DFT results

## MoSTe (space group P63/mmc), random alloy
r²SCAN+rVV10 results
mean atomic volume: 22 A^3/atom